Computed values

formula	space group	theory	remark	highest optical phonon frequency at Γ [cm-1]
cesium rubidium cadmium arsenide (CsRbCd2As2)	P4mm	r²SCAN	without LO-TO splitting	169